## silicon, complex of a substitutional selenium dopant and a substitutional sulfur dopant, in its lowest form at each charge
DFT-r2SCAN results
transition level above valence band (+2/+1): 0.43 eV
pressure coefficient of the transition level's height above the valence band (+2/+1): -9 meV/GPa
pressure coefficient of the transition level's depth below the conduction band (+2/+1): -9 meV/GPa

## monoclinic arsenic tritelluride, titanium substitutional on arsenic, on the 4i site with 6 Te neighbours at a mean 2.87 Å
DFT-HSE06 results
remark: spin-orbit coupling matters here, and is left out; less sure for a partly filled d or f shell; this method missed its lab check
transition level above valence band (+1/0): 0.31 eV
transition level below conduction band (+1/0): 0.42 eV

## luzonite AlGa3As4, platinum substitutional on aluminum, an ordered alloy
r2SCAN with HSE06 band edges results
remark: spin-orbit coupling matters here, and is left out; less sure for a partly filled d or f shell; a lower state may be missing
transition level above valence band (+1/0): 0.45 eV
transition level below conduction band (+1/0): 1.22 eV
transition level above valence band (0/-1): 0.85 eV
transition level below conduction band (0/-1): 0.82 eV
transition level above valence band (-1/-2): 1.30 eV
transition level below conduction band (-1/-2): 0.37 eV

## rhombohedral BaTiO3 (space group R3m), Y on Ti's site
DFT-HSE06 results
remark: the host's gap is unsure; not checked against measurements
transition level above valence band (+1/-1): 0.75 eV
transition level below conduction band (+1/-1): 3.41 eV

## single Rh interstitial in amorphous SiO2 containing one OH group for every six Si atoms, mean over cells' lowest sites
DD-PBE0 on r2SCAN geometries results
remark: not checked against measurements; the glass is a bond-switching model
transition level above valence band (+3/+2): 0.69 eV
transition level above valence band (+2/+1): 3.72 eV
transition level above valence band (+1/0): 6.69 eV
transition level above valence band (0/-1): 7.95 eV

## an extra Ir atom in amorphous silicon oxycarbide with 9% C and no H, mean over cells' lowest sites
HSE06 on r2SCAN geometries results
remark: not checked against measurements; the glass is a bond-switching model
transition level above valence band (+3/+2): 0.60 eV
transition level above valence band (+2/+1): 0.96 eV
transition level above valence band (+1/0): 3.18 eV
transition level above valence band (0/-1): 3.36 eV

## sapphire (aluminum oxide), arsenic substitutional on oxygen, net spin 1 μB at charge 0 and 0 μB at charge -1
DFT-r2SCAN results
remark: this method missed its lab check
transition level above valence band (0/-1): 3.91 eV
transition level below conduction band (0/-1): 3.24 eV

## β-silicon carbide, native silicon interstitial, net spin 1 μB at charge +3 and 2 μB at charge +2
HISS results
remark: the spin is unsure; depends on the cell's size; this method missed its lab check
transition level above valence band (+3/+2): 2.22 eV
transition level below conduction band (+3/+2): 0.53 eV

## AlIn3As4 (space group P-43m, cubic), silver substitutional on aluminum, an ordered alloy
G0W0 from r2SCAN + r2SCAN+rVV10 relaxation energies results
remark: spin-orbit coupling matters here, and is left out; less sure for a partly filled d or f shell; not converged with the cell's size; not checked against measurements
transition level above valence band (-1/-2): 0.56 eV

## Zn4SeS3 (space group P-43m), Au on Zn's site, an ordered alloy
DFT-HSE06 results
remark: spin-orbit coupling matters here, and is left out; less sure for a partly filled d or f shell; the host's gap may be too narrow
transition level above valence band (+1/0): 0.26 eV
transition level below conduction band (+1/0): 2.78 eV
transition level above valence band (0/-1): 1.00 eV
transition level below conduction band (0/-1): 2.03 eV

## an extra Co atom in amorphous ZrO2, mean over cells' lowest sites
DD-PBE0 on r2SCAN geometries results
remark: not checked against measurements; a learned potential made the glass
transition level above valence band (+3/+2): 1.61 eV
transition level above valence band (+2/+1): 4.04 eV

## A-type lanthana, cobalt substitutional on lanthanum, net spin 4 μB at charge 0 and 3 μB at charge -1
DFT-HSE06 results
transition level above valence band (0/-1): 2.10 eV
transition level below conduction band (0/-1): 3.14 eV

## Zn3MgSe4 (space group P-43m, cubic), aluminum interstitial defect, an ordered alloy
r2SCAN with HSE06 band edges + a hydrogenic model with r2SCAN's band mass results
remark: a lower state may be missing; the guest may have taken a host atom's site; the host's gap may be too narrow
transition level above valence band (+1/0): 2.61 eV
transition level below conduction band (+1/0): 0.03 eV

## rhombohedral YOF (space group R-3m), interstitial Au
DFT-HSE06 results
remark: a lower state may be missing; the guest may have taken a host atom's site; spin-orbit coupling matters here, and is left out; less sure for a partly filled d or f shell; the host's gap may be too narrow; this method missed its lab check
transition level above valence band (+1/-1): 4.35 eV
transition level below conduction band (+1/-1): 2.29 eV

## gallium phosphide, niobium substitutional on gallium, in its lowest form at each charge
DFT-HSE06 results
remark: not checked against measurements
transition level above valence band (+1/0): 0.52 eV
pressure coefficient of the transition level's height above the valence band (+1/0): -5 meV/GPa
pressure coefficient of the transition level's depth below the conduction band (+1/0): -15 meV/GPa

## indium nitride, gold interstitial defect
HSE06 + a hydrogenic model with r2SCAN's band mass results
remark: an unsure finite-size correction; a lower state may be missing; spin-orbit coupling matters here, and is left out; less sure for a partly filled d or f shell; this method missed its lab check
transition level above valence band (+1/0): 0.68 eV
transition level below conduction band (+1/0): 0.00 eV